MgPtAuZn (I-4m2, no. 119) by r2SCAN → Vzz(Au) 17.5 ×10²¹ V/m², quadrupole asymmetry parameter for gold 0.00, Au NQCC (absolute value) 231 MHz, position of the highest-frequency peak in the gold NQR spectrum 115 MHz
antimony-selenium glass (22 at.% Sb and 78 at.% Se) by r2SCAN+rVV10 → mean coordination number ⟨r⟩ 2.255, mean bond length 2.513 Å
BaAuZnGa2 (I-4m2, no. 119) by r2SCAN → Vzz(Au) 8.46 ×10²¹ V/m², quadrupole asymmetry parameter for gold 0.00
IrPd3Ga4 (R3, no. 146) by r2SCAN → Vzz(Ir) 1.48 ×10²¹ V/m², quadrupole asymmetry parameter for iridium 0.00, Ir NQCC (absolute value) 29.2 MHz, position of the highest-frequency peak in the iridium NQR spectrum 14.6 MHz
LiHo3Ge2O8F2 (C2/c, no. 15), O-on-F antisite defect (O_{F}) by r2SCAN with HSE06 band edges → ZPL (e⁻ capture at q = 0) 4.08 eV, E_rel (e⁻ capture at q = 0) 1.57 eV, average phonon energy ⟨ħω⟩ for electron trapping at a defect of charge 0 45 meV, luminescence band maximum for radiative capture of an electron by the defect with charge 0 2.51 eV, full width at half maximum of the emission band at room temperature for electron capture at charge 0 0.75 eV
Ba4Sr3Ag (P4/mmm, no. 123) by r2SCAN → quadrupole asymmetry parameter for silver 0.00
Rb2USe2Br2 (I4/mmm, no. 139) by r2SCAN+rVV10 → average Rb Bader charge 0.85 e, average U Bader charge 2.04 e, average Se Bader charge -1.11 e, average Br Bader charge -0.76 e
Ag3(AsF6)F6 (P-1, no. 2) by r2SCAN shifted to the HSE06 gap → direct contribution to the absorption coefficient at 589 nm 34 per μm
Sr2AlWO6 (I4/mmm, no. 139) by r2SCAN+U → root mean square atomic displacement (O, ∥ c, 298 K) 0.085 Å, square root of the mean-square displacement (MSD) of O along an axis normal to c at 298 K 0.085 Å
BaMg2FeH8 (P-3m1, no. 164), for T = 300 K by r2SCAN → Γ_4ph as a percentage of Γ_total for heat-carrying phonons 13, 100 × κC/(κP + κC) 5
YZr2Co2 (I4/mmm, no. 139) by r2SCAN + spin-orbit coupling → MAE density -0.037 MJ/m³, magnetocrystalline anisotropy (MCA) -0.011 meV per magnetic atom
Mg2HgZn2Se5 (I-4m2, no. 119) by HSE06 + spin-orbit coupling → intrinsic Seebeck coefficient along the a axis at 900 K -642 uV/K, Seebeck coefficient Sc of the undoped material at 900 K -1050 uV/K
AlN glass, Cu substitutional on Al (Cu_{Al}), average over sites by HSE06 (remark: this method failed its lab check in oxides; a learned potential made the glass; only 2 of 6 sites gave a value) → effective Hubbard correlation energy U of the defect in the -1 charge state 1.62 eV
RbCu2VS4 (Ama2), Dy on Cu's site, site 4b at 0.25 0.4 0.25 by r2SCAN with HSE06 band edges (remark: further charges may be stable; 4f levels left out) → transition level ε(0/+) measured from the VBM 1.18 eV, transition level ε(0/+) measured down from the CBM 0.97 eV
V2Mn4Al3 (P-3m1, no. 164) by r2SCAN + spin-orbit coupling → MAE density -0.30 MJ/m³, magnetocrystalline anisotropy (MCA) -0.040 meV per magnetic atom
K2Ba3Cu2Sb2S10 (C2/m, no. 12) by r2SCAN+rVV10 and r2SCAN → polaron-renormalized hole effective mass 7.9 mₑ
ZnPtPuO6 (P-31c) by r2SCAN → computed Eg (with SOC) 0.62 eV
LaAgO2 (P63/mmc, no. 194), hole transport by r2SCAN + spin-orbit coupling → maximum power factor divided by relaxation time at 900 K 65 ×10¹⁰ W/(m K² s)
P43212 Y2Ge2O7(100) on P63/mmc SrIn2P2(0001) by r2SCAN+rVV10 → W_sep 0.99 J/m^2, interface dipole (ID) -0.83 eV
CuNb3O8 (P21/c, no. 14), vacancy on the Nb sublattice (V_{Nb}), atomic position 4e: 0.25, 0.75, 0.42 by r2SCAN with HSE06 band edges (remark: further charges may be stable) → transition level ε(4-/3-) measured from the VBM 0.25 eV
ZnGaAlTe3Se (P1, no. 1) by r2SCAN+rVV10 and r2SCAN → polaron-renormalized hole effective mass 0.56 mₑ
Ba3CaTi2O8 (P-3m1), electrons by HSE06 + spin-orbit coupling → Seebeck coefficient at 900 K and a carrier concentration of 1e+18 cm⁻³ -581 uV/K, Seebeck coefficient at 900 K and a carrier concentration of 1e+19 cm⁻³ -385 uV/K, Seebeck coefficient at 900 K and a carrier concentration of 1e+20 cm⁻³ -210 uV/K, Seebeck coefficient at 900 K and a carrier concentration of 1e+21 cm⁻³ -129 uV/K
Cr2O5 (dichromium pentoxide) (P-1, no. 2) by r2SCAN → Néel temperature TN 81 K [experiment: Cr2O5 (phase not stated): Néel temperature 100 K]
Ti2FeIrSb2 (R3m, no. 160) by r2SCAN → Vzz(Ir) -2.19 ×10²¹ V/m², quadrupole asymmetry parameter for iridium 0.00, Ir NQCC (absolute value) 43.1 MHz, position of the highest-frequency peak in the iridium NQR spectrum 21.6 MHz